Simulation summary

With r2SCAN+rVV10//rev-vdW-DF2, we obtain for AlH(CH$_{3}$)$_{2}$* → AlH(CH$_{3}$)* + CH$_{3}$* on CH$_{3}$-precovered (6.6 nm⁻²) Al/Co-terminated CoAl(110) (lateral cell area: 0.91 nm²) (remark: the same calculation in rev-vdW-DF2 missed its lab check on clean surfaces' barriers; the layer rearranges into a higher form than its reference, and a lower one may exist; the saddle has no imaginary mode on a rigid slab; the energy of spin polarization is rev-vdW-DF2's; the slab's lower magnetic state isn't used) an activation energy from the adsorbed reactant of 1.12 eV and a reverse activation barrier from the separately adsorbed products of 0.82 eV.
Calculations on (Nd, H) co-doped rutile TiO$_{2}$ (1 Ti-site Nd and 1 interstitial H in 16 f.u.) (energetically most favorable arrangement found, stress-free (P1), referred to the ideal rutile cell with a ≤ b) with DFT-PBEsol (remark: not checked against measurements; the rutile cell is partly reconstructed; the rutile cell can't hold a distortion that may lower it; the cell is polar, so this may be a frozen ferroelectric's response; undoped rutile TiO2 comes out much too soft; includes local shifts around the defects) yield an ionic polarization calculated from formal charges of 13.0 μC/cm2.
With DFT-PBEsol, we obtain for the band of the umbrella of CH3 bonded to Si (3 modes per cell) at the reacting site before the step O-SiMe3* + [AlMe2(OiPr)]2 → O-Al2Me3(OiPr)2* + SiMe4 (earlier: SiMe3(NMe2) binds at O-H and loses NMe2 as HNMe2) on α-cristobalite SiO2(101) with 4.9 single silanols per nm² (1.6 nm² cell) (remark: not checked against measurements; rough, from few k-points) an I$_{IR}$ per cell (in-plane, x + y) of 100 km/mol.
Calculations on interstitial H near the Al$_{2}$O$_{3}$/In-terminated InP(001) interface (9.1 Å into the InP from interface 1, the upper cation-terminated (001) face of InP against Al2O3, bonded to 1 P at charge +1, bonded to 1 In at charge -1) with TASK (remark: one site in one model; its depth differs with its charge; the same calculation in HSE06 missed its lab check) yield a U_eff (q = 0) of -0.69 eV.